Simulation summary

Task: estimate the DFT (r2SCAN) result for a neutral hydrogen self-interstitial in γ-zirconium monohydride (Zr-rich case, periodic cell with 32 atoms).
Answer: energy of formation 0.2 eV

Q: What does DFT-PBE give for a neutral Si vacancy (site 2 of 2) in Ge2Si (P3m1) (under +4.5% of biaxial strain in the (0001) plane ({111} on the underlying cubic axes), 24-atom cell, Ge-rich) (remark: doubtful: it includes the strain energy of another functional's geometry)?
A: The energy of formation is 2.1 eV.

Task: estimate the DFT-PBEsol result for a neutral indium vacancy in Cu<sub>2</sub>InScO<sub>4</sub> (P-3m1) (32-atom supercell, elemental reference states).
Answer: energy of formation 6.0 eV

Task: estimate the DFT-PBE result for neutral antisite gallium on the indium sublattice (site 2 of 3) in ordered In<sub>1.5</sub>Ga<sub>0.5</sub>O<sub>3</sub> (R3) (40-atom supercell, elemental reference states).
Answer: energy of formation -0.4 eV

Q: What does revPBE give for a neutral phosphorus self-interstitial in Ga<sub>5</sub>Al<sub>2</sub>PAs<sub>6</sub> (R3m) (42-atom supercell, elemental reference states) (remark: doubtful: it includes the strain energy of another functional's geometry)?
A: The energy of formation is 3.1 eV.

Q: What does PBEsol+D3(BJ) give for a neutral As vacancy (site 2 of 7) in In2Ga5As7 (P1) (28-atom cell, from the pure elements) (remark: doubtful: it includes the strain energy of another functional's geometry)?
A: The energy of formation is 3.2 eV.

Q: What does PBE+D3(BJ) give for a neutral sulfur vacancy in 1T-titanium disulfide (P-3m1) (biaxially strained by +3% in the (0001) plane, supercell of 27 atoms, sulfur-rich)?
A: The energy of formation is 2.1 eV.

Q: What does revPBE give for a neutral Al vacancy in Ga2AlAsSb2 (P3m1) (24-atom cell, from the pure elements) (remark: doubtful: it includes the strain energy of another functional's geometry)?
A: The energy of formation is 1.8 eV.

Task: estimate the DFT-PBEsol result for a neutral In vacancy (site 5 of 6) in In6PAs5 (Cm) (36-atom cell, from the pure elements).
Answer: energy of formation 3.3 eV

Task: estimate the rev-vdW-DF2 result for a neutral Te vacancy (site 3 of 4) in W3MoTe8 (P-6m2) (36-atom cell, from the pure elements).
Answer: energy of formation 2.8 eV

Q: What does DFT (LDA) give for the neutral hydrogen interstitial in willemite-II silicon nitride (N-rich case, periodic cell with 28 atoms)?
A: The energy of formation is 2.8 eV.

Task: estimate the DFT-PBE result for a neutral silicon vacancy (site 3 of 4) in ordered Si<sub>1.5</sub>Ge<sub>0.5</sub>C (Pmm2) (24-atom supercell, elemental reference states).
Answer: energy of formation 0.2 eV

Task: estimate the PW91 result for a neutral hafnium vacancy in a sheet of hafnium nitride bromide (24-atom supercell, elemental reference states) (remark: doubtful: it includes the strain energy of another functional's geometry).
Answer: energy of formation 11.9 eV

Task: estimate the DFT-PBE result for a neutral cobalt self-interstitial in Au<sub>5</sub>CoSn<sub>6</sub> (P-3m1) (36-atom supercell, elemental reference states) (remark: doubtful: it includes the strain energy of another functional's geometry).
Answer: energy of formation 0.3 eV

Q: What does DFT (LDA) give for a neutral oxygen vacancy (next to 2 Cu) in Sn<sub>3</sub>CuO<sub>4</sub> (P4mm) (32-atom supercell, elemental reference states) (remark: doubtful: it includes the strain energy of another functional's geometry)?
A: The energy of formation is 3.2 eV.

Q: What does DFT-PBEsol give for a neutral Li interstitial in Mg2GeO4 (P-3m1) (28-atom cell, from the pure elements) (remark: doubtful: it includes the strain energy of another functional's geometry)?
A: The energy of formation is 0.0 eV.

Q: What does PBE+D3(BJ) give for neutral antisite zirconium on the titanium sublattice in ordered Zr<sub>0.5</sub>Ti<sub>0.5</sub>S<sub>2</sub> (P-3m1) (24-atom supercell, elemental reference states)?
A: The energy of formation is -0.8 eV.

Task: estimate the PET-OMat-S (machine-learned potential) result for a neutral Br vacancy (next to 1 Ge) in Cs2Ge2Br3I3 (Cm) (30-atom cell, from the pure elements).
Answer: energy of formation 2.3 eV

Q: What does SevenNet-0 (machine-learned potential) give for neutral antisite carbon on the silicon sublattice (site 2 of 2) in SnSi<sub>2</sub>C<sub>3</sub> (P3m1) (54-atom supercell, elemental reference states)?
A: The energy of formation is 4.8 eV.

Task: estimate the MACE-MPA-0 (machine-learned potential) result for a neutral Cu vacancy (next to 5 Ag, 2 Co and 5 Cu) in CoAg2Cu (Cm) (24-atom cell, from the pure elements).
Answer: energy of formation 0.8 eV

Task: estimate the RPBE result for neutral antisite iron on the cobalt sublattice in Fe<sub>2</sub>Co (R32) (Fe-rich case, periodic cell with 24 atoms) (remark: doubtful: it includes the strain energy of another functional's geometry).
Answer: energy of formation 0.8 eV

Q: What does AM05 give for a neutral oxygen vacancy (next to 2 Hf) in ordered Hf<sub>0.5</sub>Zr<sub>0.5</sub>O<sub>2</sub> (P-4m2) (24-atom supercell, elemental reference states) (remark: doubtful: it includes the strain energy of another functional's geometry)?
A: The energy of formation is 6.1 eV.

Q: What does DFT (LDA) give for a neutral barium vacancy in PbFCl-type BaFCl (24-atom supercell, elemental reference states) (remark: doubtful: it includes the strain energy of another functional's geometry)?
A: The energy of formation is 11.7 eV.

Task: estimate the PBE+D3(BJ) result for a neutral Cd interstitial in Cd3SSe2 (I-4m2) (30-atom cell, from the pure elements) (remark: doubtful: it includes the strain energy of another functional's geometry).
Answer: energy of formation 2.0 eV